Within r2SCAN+rVV10 on rescaled PBEsol geometries, adsorbed atomic O on the (100) surface of TiN in Fm-3m ((501) vicinal without reconstruction, 10.5 Å wide terraces separated by steps running along [010], O–O spacing 8.4 Å parallel to the steps) (remark: this method missed its lab check; a single point with large forces left, so relaxing it would change the energy) is found to have a binding energy to the step (from its best terrace site to its best step site, positive if it gathers at steps) of 1.55 eV, a change in the step energy per length (on moving the O from the terrace to the step) of -183 meV/Å, a log10 of the ratio of its best step site's occupancy to its best terrace site's (dilute Boltzmann estimate at 25 °C) of 26.2, a log10 of the ratio of its best step site's occupancy to its best terrace site's (dilute Boltzmann estimate at 200 °C) of 16.5 and a log10 of the ratio of its best step site's occupancy to its best terrace site's (dilute Boltzmann estimate at 400 °C) of 11.6.